Computed values

YCu3Ni4O12 in No. 204 by r2SCAN+U => heat of formation -1.27 eV per atom
C16H22O2 in No. 2 by r2SCAN+rVV10 => heat of formation -0.15 eV per atom
Ca3Ga5 in No. 63 by r2SCAN meta-GGA => heat of formation -0.59 eV per atom
Cs2RbPuCl6 in No. 14 by r2SCAN+rVV10 => heat of formation -2.43 eV per atom
ScMg3Zr2 in No. 12 by r2SCAN meta-GGA => heat of formation 0.01 eV per atom
PdAu3Zn8 in No. 1 by r2SCAN meta-GGA => heat of formation -0.18 eV per atom
BaPtTe in No. 187 by r2SCAN+rVV10 => heat of formation -1.29 eV per atom
Rb3CuAu2Cl9 in P-3m1 by r2SCAN+rVV10 => heat of formation -1.30 eV per atom
Y5AgSn3 in No. 193 by r2SCAN meta-GGA => heat of formation -0.77 eV per atom
eta6-Cu5Sn4 by r2SCAN meta-GGA => heat of formation 0.03 eV per atom
Tl2MgUTe4 in No. 10 by r2SCAN+rVV10 => heat of formation -0.76 eV per atom
Mg3WRh4 in No. 139 by r2SCAN meta-GGA => heat of formation -0.47 eV per atom